DFT results

r²SCAN run on La2Au3ZnGa4 in P-4m2, neutral La-on-Au antisite (4-fold site), 30-atom cell finished: mean outward shift of the defect site's first shell of neighbours = 0.212 Å, largest shift of a host atom = 0.602 Å
PBEsol run on Na5Li3 in #229, sodium-site bismuth (BiNa) (next to 8 Na), 1 of 20 replaced (remark: doubtful) finished: substitution energy = -1.16 eV
r²SCAN run on HfZrCuSi4 in Cmcm, (001) surface, 3.7 Å film finished: density of states within about 0.2 eV of the Fermi level = 0.435 states/eV per atom
r²SCAN run on Hf5Si3 in #193, silicon-site tin (SnSi), 1 of 18 replaced finished: density of states within about 0.4 eV of the Fermi level = 0.455 states/eV per atom
HSE06 run on Ta5Ru6Ni(001) surface in #71, d_slab = 6.4 Å finished: calculated band gap = 0.00 eV
rev-vdW-DF2 run on LuClBr2 in #12 finished: formation energy = -2.20 eV per atom
r²SCAN run on V6CrOs3Ru2 in Immm finished: density of states within about 0.4 eV of the Fermi level = 1.056 states/eV per atom, shear modulus (Hill average) = 127.8 GPa, Young's modulus (Hill average) = 333.9 GPa, energy of mixing from V6CrRu5 and V6CrOs5 in the Immm structure = -12.44 meV/atom, Poisson's ratio (Hill average) = 0.307, longitudinal speed of sound in a polycrystal = 6.226 km/s
PET-OMat-S (machine-learned potential) run on Y6GaTe5 in C2/m, (010) surface, 6.4 Å film finished: surface energy = 0.59 J/m²
r²SCAN run on LaAl3Ge2 in P63/mmc (remark: doubtful) finished: density of states within about 0.4 eV of the Fermi level = 0.416 states/eV per atom
r²SCAN run on Ti4MnSe8 in #119, neutral vacant selenium site (VSe) (4-fold site), 26-atom cell, μ_i = μ_i(pure element) (remark: doubtful) finished: formation energy = 2.05 eV
PBEsol run on Sc2BiTe in #166 finished: volume = 25.3 Å³ per atom
PBEsol run on stannite-type copper zinc tin sulfide, zinc-site zirconium (ZrZn), 1 of 4 replaced finished: substitution energy = -0.64 eV
HSE06 run on monoclinic lead(II) selenate(001) surface, d_slab = 10.5 Å finished: ionization energy = 8.53 eV
HSE12s run on Ca2RhF8(001) surface in #12, d_slab = 4.2 Å finished: magnetic moment = 0.09 μB per atom
optB86b-vdW run on ZrNi2Si2 in #139 finished: density of states within about 0.4 eV of the Fermi level = 0.603 states/eV per atom
r2SCAN+D4 run on In5P2Sb3 in #8, neutral antimony on the indium site (SbIn) (site 3 of 5), 40 atoms/cell (remark: doubtful) finished: net spin moment of the cell = 0.222 μB, largest spin moment on one atom = 0.059 μB
HSE06 run on Fr2NaInF6(110) surface in #225, d_slab = 6.4 Å finished: calculated band gap = 6.80 eV
HSE06 run on ZrPd5In4 in #123 (remark: doubtful: it includes the strain energy of another functional's geometry) finished: formation energy = -0.73 eV per atom
HSE06 run on NbPd12Al3 in #123 finished: density of states within about 0.4 eV of the Fermi level = 0.330 states/eV per atom
r²SCAN run on cobalt(IV) oxide (CoO2), cobalt-site nickel (NiCo) in a sheet, 1 of 12 replaced finished: density of states within about 0.4 eV of the Fermi level = 0.586 states/eV per atom, spin polarisation near the Fermi level = -92.86 %, net spin moment of the cell = 11 μB, largest spin moment on one atom = 0.740 μB
PBEsol run on La6In2Sb(10-10) surface in #189, d_slab = 15.1 Å finished: work function = 2.97 eV
HSE12s run on AlOCl in Pca21, sheet, 2 layers finished: calculated smallest direct gap = 5.915 eV, hole mass (harmonic mean over directions) = 1.387 m_e
PBEsol run on Ba4SrMg3Si4 in Pm finished: volume = 28.7 Å³ per atom
HSE06 run on Zr2PtNi2 in #127 finished: density of states within about 0.2 eV of the Fermi level = 0.533 states/eV per atom